Simulation summary

Task: estimate the HSE result for V_O + H near the interface of a-SiO2 on a-InGaZnO4 (3.1 Å deep in a-InGaZnO4, measured from interface 2) (remark: one site in one model; a metastable level; the glass itself may hold the carrier; the passivant doesn't stay bonded at the defect; its depth differs with its charge; this method missed its lab check).
Answer: +2/+1 CTL referenced to the VBM of amorphous InGaZnO4 1.93 eV